We ran DFT (PBE) on Ni₂ZnO₄ spinel (spin-paired calculation) (remark: doubtful: it includes the strain energy of another functional's geometry) and found that its relative energy E_rel (FM-initialized state taken as zero) is 123.6 meV per Ni atom.

We ran RPBE+D3 on a 2D form of BiSb₃Te₆ (in-plane strain: +2%, biaxial) and found that its mh* (harmonic average over directions) is 0.564 m_0.